First-principles data

Boron at an interstitial site in scheelite-type yttrium vanadate (I41/a) was studied in r²SCAN, where its volume that one added B atom takes up equals 7.2 Å³ and its change of the cell's net moment with one B atom added equals 3 μB.
Boron at an interstitial site in HgSb2 (P-3m1) was studied in r²SCAN+rVV10, where its volume that one added B atom takes up equals 22.3 Å³ and its change of the cell's net moment with one B atom added equals 0.00 μB.
Boron at an interstitial site in Bi2ZnSr (I4/mmm) was studied in r²SCAN+rVV10, where its volume that one added B atom takes up equals 7.0 Å³ and its change of the cell's net moment with one B atom added equals 0.00 μB.
Interstitial B in Ni7PtSi8 (P-1) was studied in r²SCAN, where its volume that one added B atom takes up equals 9.2 Å³ and its change of the cell's net moment with one B atom added equals 0.00 μB.
Within r²SCAN+rVV10, boron at an interstitial site in Cd4HgTe5 (R3m) is found to have a volume that one added B atom takes up of -0.5 Å³ and a change of the cell's net moment with one B atom added of 0.00 μB.
Within r²SCAN+rVV10, boron at an interstitial site in luzonite-type GaIn3As4 (P-43m) is found to have a volume that one added B atom takes up of 23.1 Å³ and a change of the cell's net moment with one B atom added of 0.84 μB.
Within r²SCAN, boron at an interstitial site in TiHf2N3 (I4/mmm) is found to have a volume that one added B atom takes up of 11.8 Å³ and a change of the cell's net moment with one B atom added of 0.00 μB.
Boron at an interstitial site in HfZnN2 (P3m1) was studied in r²SCAN, where its volume that one added B atom takes up equals 13.0 Å³ and its change of the cell's net moment with one B atom added equals 0.00 μB.
Within r²SCAN, boron at an interstitial site in Al2Pt3La (P6/mmm) is found to have a volume that one added B atom takes up of 12.5 Å³ and a change of the cell's net moment with one B atom added of 0.00 μB.
Boron at an interstitial site in BeHg2Te3 (Cmc21) was studied in r²SCAN+rVV10, where its volume that one added B atom takes up equals 16.9 Å³ and its change of the cell's net moment with one B atom added equals 1 μB.
Boron at an interstitial site in Ni2Si3 (P63/mmc) was studied in r²SCAN (remark: with one Ni atom pushed out of its site), where its volume that one added B atom takes up equals 4.8 Å³.
Within r²SCAN, interstitial B in Ni4B3 (Pnma) is found to have a volume that one added B atom takes up of 9.2 Å³ and a change of the cell's net moment with one B atom added of 0.00 μB.
Interstitial B in LaMgGeSi (I41/amd) was studied in r²SCAN, where its volume that one added B atom takes up equals 21.8 Å³ and its change of the cell's net moment with one B atom added equals 0.00 μB.
Boron at an interstitial site in silver tantalate (R-3c) was studied in r²SCAN, where its volume that one added B atom takes up equals 14.8 Å³ and its change of the cell's net moment with one B atom added equals 1.29 μB.
Boron at an interstitial site in orthorhombic beryllium silicon nitride was studied in r²SCAN, where its volume that one added B atom takes up equals 12.0 Å³ and its change of the cell's net moment with one B atom added equals 1 μB.
Within r²SCAN, boron at an interstitial site in Cu3Zr3O (Fd-3m) is found to have a volume that one added B atom takes up of 9.6 Å³ and a change of the cell's net moment with one B atom added of 0.00 μB.
Boron at an interstitial site in γ-Ni31Si12 was studied in r²SCAN, where its volume that one added B atom takes up equals 5.8 Å³ and its change of the cell's net moment with one B atom added equals 0.00 μB.